Calculated properties

Crystal & Symmetry & Method & Formation energy [eV/atom] \\
\hline
SrIrSi & P4/nmm & r2SCAN meta-GGA & -0.82 \\
K2Au2SnS4 & P-1 & r2SCAN+rVV10 & -0.78 \\
Ni$_{2}$TaTe$_{2}$ & C2/m & r2SCAN+rVV10 & -0.03 \\
AlGeSe & R-3m & vdW-DF-cx & -0.48 \\